LaScH2I4 (C2/m) by HSE06+D3(BJ) -> calculated electronic band gap 3.01 eV
CdBe4S3Te2 (Imm2) by PBEsol -> calculated electronic band gap 0.73 eV
YRu3AlSn (P63/mmc), +3.6% biaxial strain in the (0001) plane by v2-sregTM -> calculated electronic band gap 0.00 eV
V-Cr compound V3Cr4 (R-3), +0.5% uniaxial strain along [0001] by r²SCAN -> calculated electronic band gap 0.00 eV
hexagonal zinc sulfide by GW (G₀W₀@LDA) -> calculated electronic band gap 3.46 eV [experiment: band gap 3.91 eV (2H, 2 K, gap at Gamma)]
Nb-Os-Sn compound Nb2Os3Sn2 (R3m) by PBEsol (remark: doubtful: the gap is so narrow that the bands may be crossed or inverted) -> calculated electronic band gap 0.03 eV
Zr-Tl-Al compound ZrTlAl2 (P4/mmm) by HSE06 -> calculated electronic band gap 0.00 eV
Se (C2221) by CAM-B3LYP -> calculated electronic band gap 4.34 eV [experiment: Se (grey (trigonal), P3121): band gap 1.8 eV]
Y4Ag4Se3STe4 (Pm), +3.6% shear strain between [001] and [010] by HSE06 -> calculated electronic band gap 2.21 eV
Al7GaP2As6 (Pmm2) by SCAN0 -> calculated electronic band gap 2.79 eV
Ir-Al compound IrAl2 (Fm-3m) by SCAN+rVV10 -> calculated electronic band gap 0.00 eV
Cu4MnSi2S7 (C2) by GW (G₀W₀@r²SCAN) -> calculated electronic band gap 2.12 eV
C4H8N2O4 (C2/m), at 2 GPa by HSE06+D3 -> calculated electronic band gap 4.38 eV
tin cadmium mercury sulfide (SnCd2HgS4) (I-42m) by HSE06 -> calculated electronic band gap 1.89 eV
KGeO (I4/mmm) by HSE06 -> calculated electronic band gap 0.00 eV
Ag2HgGeS2Se2 (Fmm2) by HSE06 -> calculated electronic band gap 0.82 eV
H4CoO2F2 (C2/m) by PBEsol+DMFT -> calculated electronic band gap 5.26 eV
La-Ni-Cu compound La2NiCu (P21/m) by HSE06 -> calculated electronic band gap 0.00 eV
Mn-Rh-Cu compound MnRh5Cu2 (I4/mmm), +0.8% biaxial strain in the (100) plane by HSE06 -> calculated electronic band gap 0.00 eV
NiCu5 (P2/m) by HSE12s -> calculated electronic band gap 0.00 eV
WSnO4 (Pnna), +1.2% shear strain between [010] and [001] by PBE0 (remark: doubtful: the differences between the cells may be largely numerical noise or rounding) -> calculated electronic band gap 2.84 eV [experiment: unstrained WSnO4 (α, orthorhombic, Pnna): band gap 1.7 eV]
ruthenium gallium chloride (RuGaCl6) (R-3), +3% biaxial strain in the (0001) plane by HSE06 -> calculated electronic band gap 1.70 eV
SbAs3Te6 (P21/m) by HSE06 -> calculated electronic band gap 0.69 eV
cubic cadmium selenide (F-43m), +1.5% uniaxial strain along [111] by WC -> calculated electronic band gap 0.34 eV [experiment: unstrained CdSe (zincblende, F-43m): band gap 1.7 eV (300 K)]